Computed values

Crystal	Space group	Case	Method	Remark	Result
iridium dioxide (IrO₂)	P4₂/mnm, No. 136	I bound to the Ir vacancy, iodine with 6 O in its first coordination shell	PBEsol on rescaled r2SCAN geometries	not checked against measurements; the small cell strains the interstitial, raising its energy	interstitial I–vacancy binding energy without zero-point correction (positive = attractive) 8.05 eV; I–vacancy binding energy (relative to interstitial I, positive for attraction, with r2SCAN ZPE correction) 8.06 eV
bare AlN(10-10)	-	C atom (bonded to H and 2 C) of intact adsorbed hexafluoroacetylacetone (enol), coverage 1.08 per nm²	r2SCAN+rVV10	at best metastable, as a reacted form is lower	length of the C–H bond 1.08 Å; length of the shortest carbon–carbon bond 1.34 Å; upper end of the C–C bond-length range 1.51 Å; height along the surface normal, measured from the adsorbate-free slab's topmost heavy atom 2.5 Å